Calculated properties

| Compound | System | Theory | Remark | Result |
|---|---|---|---|---|
| hydroxylated m-HfO2(-111) surface (OH coverage: 2.3 nm⁻² terminal, 2.3 nm⁻² bridging) | band of the Si-O stretch of O bonded to Hf and Si (one mode per cell) at the reacting site after the step O-H* + SiCl4 → O-SiCl3* + HCl, A_cell = 1.3 nm² | rev-vdW-DF2 | not checked against measurements; the product may have lower forms | IR intensity per cell with the field normal to the surface 72 km/mol |
| OH–Si(111) with one OH on every atop site | band of the bend of OH bonded to Si (5 modes per cell) at the reacting site before the step O-H* + SiMe3(NMe2) → O-SiMe3* + HNMe2, A_cell = 1.2 nm² | rev-vdW-DF2 | not checked against measurements; an idealized termination | IR intensity per cell with the field normal to the surface 140 km/mol |
| OH-terminated α-cristobalite SiO2(101) with 4.9 single Si-OH groups per nm² | band of the torsion of OH bonded to Si (one mode per cell) at the reacting site before the step Hf-O-H* + AlMe3 → Hf-O-AlMe2* + CH4 (earlier: HfCl4 binds at O-H and loses Cl as HCl, then H2O replaces the grafted group's Cl with OH, releasing HCl (three times)), A_cell = 1.6 nm² | rev-vdW-DF2 | not checked against measurements | IR intensity per cell with the field normal to the surface 21 km/mol |
| amorphous InGaZnO4 surface model (OH coverage = 6.9 nm⁻²) | band of the Al-O stretch of OH bonded to Al and In (2 modes per cell) at the reacting site before the step O-H* + O-AlMe2* → (O)2AlMe* + CH4 (earlier: AlMe3 monomer binds at O-H and loses Me as CH4), A_cell = 1.2 nm² | DFT-PBEsol | not checked against measurements; one small patch, and a learned potential made the glass; rough, from few k-points | IR band intensity per simulation cell (sum over both field directions parallel to the surface) 110 km/mol |
| β-Si3N4(0001) surface terminated with 6.0 NH2 and 6.0 NH per nm² | band of the C-C stretch of CH bonded to two C and Ru (mixed with the bend of CH bonded to two C and Ru; the higher in wavenumber of 2 such; one mode per cell) at the reacting site after the step Ru(chd)(CO)3 → Ru(chd)(CO)2* + CO (chd = 1,3-cyclohexadiene), A_cell = 1.5 nm² | rev-vdW-DF2 | not checked against measurements; the product may have lower forms | IR intensity per cell with the field normal to the surface 2.1 km/mol |
| clean Ru(0001) surface | band of the scissor of CH2 bonded to C and two Ru (2 modes per cell) at the reacting site after the step Et* → CH2=CH2* + H* (earlier: Et is adsorbed alone), A_cell = 1.0 nm² | r2SCAN+rVV10 | not checked against measurements; the product may have lower forms | IR intensity per cell with the field normal to the surface 2.3 km/mol |